DFT results

HSE06 gives the (010) surface of La2CuSn6 (Amm2) (8.9 Å film) (remark: doubtful: it includes the strain energy of another functional's geometry) a surface energy of 0.78 J/m².
r2SCAN gives the (010) surface of ZrCoGe (Pnma) (film thickness 7.8 Å) a work function of 4.27 eV.
r2SCAN gives Se on the As site (site 1 of 2) in Mg$_2$Ge$_2$PAs$_3$ (C2) (sublattice concentration 1/12) a lattice constant a of 12.43 Å, a lattice constant b of 5.880 Å, a lattice constant c of 5.916 Å, a mean distance from the doped site to its 4 nearest neighbours of 2.613 Å and a change in volume per atom of 0.678 %.
PBEsol+DMFT gives Co$_2$NiPt$_7$Pd$_2$ (I4mm) a largest lasting moment of a d shell in the paramagnet of 1.537 μB, a largest instantaneous moment of a d shell of 1.920 μB and a mass enhancement of the quasiparticles of 2.383.
SG4 gives a neutral F interstitial in Fr2KAgF6 (Fm-3m) (30-atom cell) a density of states within about 0.4 eV of the Fermi level of 0.684 states/eV per atom.
MACE-MPA-0 (machine-learned potential) gives Ta2IrRu5Si4 (I4/mmm) a transverse speed of sound in a polycrystal of 2.853 km/s and an elastic Debye temperature of 398.0 K.
HSE06 gives AuInCr$_4$S$_8$ (F-43m) a calculated widest gap near the Fermi level of 0.972 eV, a calculated gap between filled and empty levels of 0.972 eV and a largest spin moment on one atom of 3.088 μB.
MVS gives a (0001)-oriented film of Pt$_2$AuSn$_4$ (film thickness ~9 Å, plane indexed on the ordered lattice, Si replacing the outermost Sn atoms) (remark: doubtful) a density of states within about 0.2 eV of the Fermi level of 0.489 states/eV per atom.
PET-OMAD-S (machine-learned potential) gives the (11-20) surface of Ti2GaC (R3m) (9.1 Å film) a surface energy of 2.38 J/m².
MS-PBEl gives a neutral Mg-site vacancy (6-fold site) in Mg$_2$Pd (I4$_1$/amd) (Mg-rich limit, 48-atom supercell) (remark: doubtful: it includes the strain energy of another functional's geometry) a defect formation energy of 1.70 eV.
optPBE-vdW predicts that the (110) surface of La2OSe2 (Cmc21) (4.0 Å film) has an electron affinity of 3.06 eV.
r2SCAN gives a neutral H interstitial in KVS2O8 (C2/m) (36-atom cell) a net spin moment of the cell of 7 μB and a largest spin moment on one atom of 1.935 μB.